Computed values

a 5-atom Zn cluster on α-cristobalite SiO2(101) with 4.9 single silanols per nm², lowest form found, unreacted with the surface by r2SCAN+rVV10 (remark: this method missed its lab check; a larger cell may hold a lower, longer shape) -> binding energy per atom against isolated adatoms (positive if bound) 0.33 eV, energy to detach one atom as an isolated adatom 0.27 eV, energy per atom relative to the bulk metal 1.20 eV, binding energy per atom against free atoms (positive if bound) 0.48 eV, energy to split into adsorbed clusters of 3 and 2 atoms 1.00 eV